Ba2PbV2O8 [R-3m] by r2SCAN meta-GGA => ΔH_f -2.76 eV/atom
B2Nb2Zr [Pmmn, No. 59], spin-paired calculation by r2SCAN meta-GGA => density ρ 7.20 g/cc, E_coh per atom 6.83 eV/atom, electronic density of states at the Fermi level N(E_F) 0.49 per eV per atom
Cl2KO2Os [C2221, No. 20] by r2SCAN meta-GGA => density ρ 5.38 g/cc, ΔE vs. competing phases 171 meV atom⁻¹, E_coh per atom 4.11 eV/atom, electronic density of states at the Fermi level N(E_F) 0.07 per eV per atom
B2NaO6Ta [R-3, No. 148] by DD-r2SCANH with spin-orbit coupling => offset of the lowest direct gap above the band gap computed with DD-r²SCANH 0.34 eV
hexagonal zinc(II) selenide by HSE06 hybrid DFT => calculated electronic band gap 2.46 eV; vs observed: band gap = 2.8 eV (wurtzite)
F4MnRb [P21/c, No. 14] by a test of r2SCAN's magnetic order (no splitting calculated) => average altermagnetic spin splitting (HSE06) 0.000 eV
MgCoGa [Pnma] by r2SCAN meta-GGA => transport spin polarization for the optimal current direction 17 %, max. AM spin splitting 0.37 eV, average altermagnetic spin splitting 0.045 eV, altermagnetic (AM) stabilisation energy ΔE = min(E_non-AM) − min(E_AM) 14.8 meV per magnetic atom
distrontium cerate [Pbam, No. 55] by r2SCAN+U => density ρ 5.50 g/cc, ΔE vs. competing phases -36 meV atom⁻¹